DFT results

We ran hybrid DFT (HSE06) on Ge substituting for Ga (site 3 of 4) in Ga2AsSb (Pmn21) (1 in 16) (remark: doubtful) and found that its ΔE_sub is 1.49 eV.
We ran PBEsol+D3(BJ) on Hg incorporated on the Na sublattice in tetragonal NaTlO2 (I4_1/amd) (substitution level 1/8) (remark: doubtful: it includes the strain energy of another functional's geometry) and found that its ΔE_sub is 2.83 eV.